Simulation summary

## Nb4W2PtCu (R-3m, #166)
hybrid DFT (HSE06) results
average volume per atom: 16.4 Å³/atom

## TaNiGa (F-43m)
vdW-DF3-opt1 results
remark: doubtful: the gap is so narrow that the bands may be inverted
electron effective mass: 0.23 m_e

## Cs2AlGaC4O12 (P-1, #2), -1% [100] uniaxial strain
RS-DDH results
calculated E_g (direct): 8.028 eV
median optical transition energy: 16.95 eV

## LuCu2Si (Cmcm, #63)
PET-OMAD-S (machine-learned potential) results
enthalpy of formation: -0.45 eV atom⁻¹

## Hf2ZrSiSe8 (P-42m, #111)
mBJ results
electron effective mass: 0.38 m_e

## Sc2In2P3F3 (C2), -1.5% uniaxial strain along [010]
hybrid DFT (HSE06) results
distance from phosphorus to the furthest atom in its first coordination sphere: 2.694 Å
mean transverse strain ε_trans: 0.663 %

## TiCuAgF8 (P3m1, #156), P = 8 GPa
MACE-MPA-0 (machine-learned potential) results
average volume per atom: 12.5 Å³/atom

## CFN (Pmmn, #59)
r2SCAN-L results
electron effective mass: 0.77 m_e